First-principles data

Br1 H3 Sr2 (No. 164) by r2SCAN shifted to the HSE06 gap -> static refractive index n(0) 1.96, high-frequency dielectric constant 3.83, n at 589 nm 2.03, static electronic birefringence 0.051, birefringence Δn at 589 nm 0.072, Abbe no. 17
ZrCu5Al7 (Imm2) by r2SCAN (remark: metallic, and in good metals electrons carry most of the heat) -> B/G 1.56, longitudinal wave velocity 6.71 km/s, transverse wave speed cT 3.95 km/s, mean sound speed 4.38 km/s, Debye temp. 539 K, minimum lattice thermal conductivity 1.4 W m⁻¹ K⁻¹
Li2ZrF6 (P21/c) by r2SCAN -> hole effective mass mh* at 6° from the (100) normal 5.0 m0, hole mass along the b-axis 18 m0, hole effective mass mh* at 6° from [001] 20 m0
Pt1 Ru1 Ta2 (No. 123) by r2SCAN -> number of 5d electrons per tantalum atom in filled states 3.9, barycentre of the filled part of the Ta 5d band referenced to the Fermi energy -2.70 eV, number of 4d electrons per ruthenium atom in filled states 7.3, barycentre of the filled part of the Ru 4d band referenced to the Fermi energy -2.59 eV, number of 5d electrons per platinum atom in filled states 8.7, barycentre of the filled part of the Pt 5d band referenced to the Fermi energy -4.36 eV
La4P3Cl (Cmmm) by r2SCAN+rVV10 -> Re(ε) at 633 nm 5.5, imaginary permittivity ε″ at 633 nm 3.1
Ba2 Bi1 O1 Rb1 (No. 123) by r2SCAN+rVV10 -> magnitude of the Ba quadrupole coupling constant 108 MHz, highest nuclear quadrupole resonance frequency of barium 54.6 MHz, Bi-site Vzz 20.0 ×10²¹ V/m², ηQ(Bi) 0.00, magnitude of the Bi quadrupole coupling constant 204 MHz, highest nuclear quadrupole resonance frequency of bismuth 34.0 MHz
Ag2 Ca1 Mg5 (No. 71) by r2SCAN -> calcium 3d density of states at the Fermi energy per eV per calcium atom 0.64, silver 4d density of states at the Fermi energy per eV per silver atom 0.025
TaV2AuN (P4/mmm) by r2SCAN -> distance between the nearest vanadium and nitrogen atoms 2.02 Å, distance between the nearest tantalum and nitrogen atoms 2.10 Å, distance between the nearest tantalum and gold atoms 2.85 Å
ordered Cs0.5Rb2K0.5Bi (No. 187) by r2SCAN+rVV10 -> average volume per atom 50.6 Å3/atom
Co2 Pt1 Sc4 (No. 166) by r2SCAN -> magnetic moment per atom 0.00 μB per atom
Ho4 In1 Ir1 (No. 216) by r2SCAN -> plasma frequency 1.27 eV, square root of the mean-square Fermi velocity 1.62 ×10⁵ m/s, electrical resistivity times electron MFP 55.2 ×10⁻¹⁶ Ω m²
ordered Cs0.5Li0.5LaO2 (No. 63) by r2SCAN shifted to the HSE06 gap -> refractive index along the a axis at 589 nm 1.96, refractive index nb at 589 nm 1.94, refractive index nc at 589 nm 1.95
MgCoGe2O6 (P-1) by r2SCAN+U -> separation of the two highest valence bands in the VBM spin channel 0.00 eV
Nb1 O6 Ra1 Sr1 Y1 (No. 15) by r2SCAN -> distance between the nearest niobium and oxygen atoms 1.99 Å, distance between the nearest yttrium and oxygen atoms 2.24 Å, distance between the nearest strontium and oxygen atoms 2.64 Å, distance between the nearest radium and oxygen atoms 2.87 Å
C10H9Cl4N3Pt (No. 11) by r2SCAN+rVV10 shifted to the HSE06 gap -> static refractive index n(0) 2.00, high-frequency dielectric constant 4.00, n at 589 nm 2.10, static electronic birefringence 0.234, birefringence Δn at 589 nm 0.269, direct absorption onset at α = 1 μm⁻¹ 3.03 eV
Ca1 P1 (No. 189) by r2SCAN shifted to the HSE06 gap -> calculated blueshift of the absorption onset from the bandgap 0.85 eV, direct absorption onset at α = 10 μm⁻¹ 2.47 eV, linear absorption coefficient (direct transitions, 589 nm) 1.7 per μm, ideal solar cell efficiency η (thickness L = 0.5 μm, direct absorption) 10.8 %